{"formula": "cubic gallium arsenide", "case": "nearest-neighbor Se(As)–Hᵢ pair, charge +1, spin 1/2, about C3v symmetry, nucleus: As with 4 Ga at 2.42 to 2.46 Å, 3.63 Å from the atom with the most spin, mean of 3 alike", "xc": "DD-PBE0 on HSE06 geometries", "remark": "this charge is never the stable one", "CQ(⁷⁵As) [MHz]": 12.7, "integrated spin magnetization in the atom's Voronoi volume [electrons]": 0.009}